* non-crystalline Ga-Zn oxide of metal composition Ga:Zn = 2:1, O atom (bonded to 3 Ga; 3.35 Å from the defect) at an O vacancy holding one H (charge -1; as H on metal; the missing O was bonded to 2 Ga and 1 Zn; nearest metals Zn at 1.8 Å, Ga at 1.8 Å, Ga at 2.4 Å, Ga at 3.0 Å and Ga at 3.2 Å): DFT-r2SCAN (remark: such values missed their lab check; a learned potential made the glass; it may ionize in a larger cell; metals trap two of the electrons) C_Q(¹⁷O) 4.07 MHz, ηQ 0.19
* α-cristobalite SiO2(101) with 4.9 Q3 silanols (single Si-OH) per nm², reaction O-Ge(OEt)3* + Sb(SiMe3)3 → O-Ge(OEt)2(Sb(SiMe3)2)* + SiMe3(OEt) (ligand swap with a co-reactant; following O-H* + Ge(OEt)4 → O-Ge(OEt)3* + EtOH; the grafted Ge is bonded to one O of the surface), 1.63 nm² cell: HSE06-D3(BJ)//r²SCAN+rVV10 (remark: not checked against measurements) surface reaction barrier from the adsorbed reactant, E_act 1.40 eV, transition-state energy relative to the separated reactants 0.49 eV, reverse activation barrier measured from the adsorbed final state 2.47 eV, energetic span δE, max(Ej − Ei) with state j after state i, desorption included 1.40 eV
* gaseous ScCp2(SiH3), name: bis(cyclopentadienyl)(silyl)scandium: binary-encounter-Bethe (BEB) theory on G0W0 levels//ωB97X-D3(BJ) (remark: not checked against measurements) electron-impact total ionization cross section (TICS) at 50 eV 32.0 Å², electron-impact total ionization cross section (TICS) at 70 eV 33.0 Å², electron-impact total ionization cross section (TICS) at 100 eV 31.5 Å², electron-impact total ionization cross section (TICS) at 200 eV 24.4 Å², electron-impact total ionization cross section (TICS) at 500 eV 14.1 Å², electron-impact total ionization cross section (TICS) at 1000 eV 8.48 Å²
* a-InGaZnO (In:Ga:Zn = 2:1:3), Zn atom (bonded to 5 O at 1.94 to 2.50 Å), defect-free, quenched sample 4: HSE06 on r²SCAN geometries (remark: such values missed their lab check; a learned potential made the glass; the sign means little, as η is near 1) ⁶⁷Zn quadrupolar coupling constant C_Q 18.4 MHz